First-principles data

Compound  Symmetry  Method  Result
orthorhombic AlHf4C2  Cmcm, no. 63  r2SCAN  theoretical density 11.38 g/cc; formation energy ΔE_cp relative to the most competing phases 69 meV atom⁻¹; cohesive energy per atom 7.06 eV per atom; total DOS at the Fermi energy 0.39 per eV per atom
cubic Bi8Ni8ScPr7  F-43m, no. 216  HSE06  theoretical density 9.26 g/cc; formation energy ΔE_cp relative to the most competing phases 12 meV atom⁻¹
monoclinic Ba3LiN  C2/m, no. 12  r2SCAN  theoretical density 3.58 g/cc; formation energy ΔE_cp relative to the most competing phases -26 meV atom⁻¹; cohesive energy per atom 2.88 eV per atom; total DOS at the Fermi energy 0.78 per eV per atom
tetragonal Ni4Ca3Si4N3  I4/mmm, no. 139  r2SCAN  theoretical density 4.38 g/cc; formation energy ΔE_cp relative to the most competing phases 31 meV atom⁻¹; cohesive energy per atom 5.07 eV per atom; total DOS at the Fermi energy 0.26 per eV per atom
KFeCl4  Pnna  r2SCAN+U+rVV10  theoretical density 2.35 g/cc; formation energy ΔE_cp relative to the most competing phases -37 meV atom⁻¹
rhombohedral Ir3Co4  R-3m, no. 166  r2SCAN  theoretical density 15.27 g/cc; formation energy ΔE_cp relative to the most competing phases 53 meV atom⁻¹; cohesive energy per atom 5.70 eV per atom; total DOS at the Fermi energy 0.86 per eV per atom
tetragonal Ga7CuAs6Te2  P-4m2, no. 115  r2SCAN  theoretical density 5.46 g/cc; formation energy ΔE_cp relative to the most competing phases 10 meV atom⁻¹; cohesive energy per atom 3.25 eV per atom
tetragonal Ti2ZrHfAs2  I4mm, no. 107  r2SCAN  theoretical density 8.16 g/cc; formation energy ΔE_cp relative to the most competing phases 4 meV atom⁻¹; cohesive energy per atom 5.57 eV per atom; total DOS at the Fermi energy 0.45 per eV per atom